Calculated properties

trigonal KSr$_{3}$Cu$_{3}$Si$_{5}$ (No. 156) | r2SCAN+rVV10 | bulk modulus 54 GPa
orthorhombic La$_{7}$Sc (No. 65) | r2SCAN | total magnetic moment per atom 0.0 μB per atom
orthorhombic mercury telluride (No. 58) | r2SCAN+rVV10 | bulk modulus 31 GPa; vs lab value: HgTe (F-43m): bulk modulus = 45.5 GPa
hexagonal Ni$_{2}$SnSb (No. 187), (11-22) surface | r2SCAN (remark: on (11−22), next to Ni) | r2SCAN H$_{2}$(g) dissociative chemisorption barrier 0.09 eV | E$_{a}$(H$_{2}$* dissociation, r2SCAN) 0.35 eV | r2SCAN TS energy for H$_{2}$ dissociation relative to the gas-phase molecule and clean surface 0.09 eV | r2SCAN dissociative adsorption energy of H$_{2}$ (adjacent fragments) 0.03 eV
tetragonal NiPd$_{4}$Pt$_{3}$ (No. 139) | r2SCAN | ρ 15.12 g cm⁻³ | formation energy with respect to competing phases 39 meV atom⁻¹ | cohesive energy of the solid 4.80 eV/atom | total density of states (TDOS) at E$_{F}$ 1.47 per eV per atom
Hg2Te2O7 (C2/c) | r2SCAN | total magnetic moment per atom 0.0 μB per atom
orthorhombic SrCdB$_{8}$O$_{14}$ (No. 31) | HSE06 | calculated band gap 5.6 eV
orthorhombic Ca$_{3}$Ga$_{2}$P$_{4}$ (No. 58) | r2SCAN | ρ 3.21 g cm⁻³ | formation energy with respect to competing phases -7 meV atom⁻¹ | cohesive energy of the solid 3.89 eV/atom; vs lab value: Ca3Ga2P4 (monoclinic, C2/c): density = 3.174 g/cm³ (single crystal, 200 K, X-ray density)
orthorhombic KNaGa$_{2}$O$_{4}$ (No. 17), Zn replacing Ga ($\mathrm{Zn_{Ga}}$) | r2SCAN, against HSE06's band edges | acceptor ionization energy ΔE$_{A}$ from the valence band edge 2.18 eV | depth ΔE of the deepest defect level from the closer of E$_{c}$ and E$_{v}$ 2.18 eV
monoclinic MoSbAs$_{22}$Te$_{12}$Se$_{24}$ (No. 6) | r2SCAN+rVV10 | cell volume per atom 26 Å³ per atom
monoclinic NaLu$_{2}$CuSe$_{4}$ (No. 10) | an optimally tuned hybrid with spin-orbit coupling | calculated band gap 2.5 eV
cubic Co$_{2}$ZrGe (No. 225), (331) surface | r2SCAN | surface energy γ 2.2 J/m^2
monoclinic Ge$_{7}$PoO$_{16}$ (No. 3), (110) surface | r2SCAN | surface energy γ 0.7 J/m^2
tetragonal CuAgAl (No. 129), (210) surface | r2SCAN | surface energy γ 1.2 J/m^2
orthorhombic Y$_{2}$RhCuAs$_{2}$ (No. 59), (010) surface | r2SCAN | work function φ 2.3 eV
triclinic Co$_{16}$MoO$_{4}$(TeO$_{6}$)$_{4}$(TeO$_{3}$)$_{3}$ (No. 1) | r2SCAN+U+rVV10 | elastic shear modulus 30 GPa | Young's modulus 78 GPa